tetragonal MoNi4Pt3 intermetallic [I4/mmm] by DFT-r2SCAN -> bulk elastic modulus 244 GPa
cubic Hf3Pt3Sb4 (hafnium platinum antimonide) [I-43d] by DFT-r2SCAN -> C11 227 GPa, C12 100 GPa, C44 48.1 GPa